Simulation summary

Mg4Pd2Ag3 (P-3m1), (10-10) surface, 11.7 Å film
functional: AM05
density of states within about 0.2 eV of the Fermi level: 0.381 states/eV per atom

Sc3Te4 (C2/m), (001) surface, 18.8 Å film
functional: DFT-r2SCAN
density of states within about 0.2 eV of the Fermi level: 0.507 states/eV per atom

TaNi6Cu5 (P2/m), (001) surface, 18.4 Å film
functional: DFT-HSE06
density of states within about 0.2 eV of the Fermi level: 0.309 states/eV per atom

SnGa2Au2 (P63/mmc, #194)
functional: DFT-PBEsol
density of states within about 0.2 eV of the Fermi level: 0.349 states/eV per atom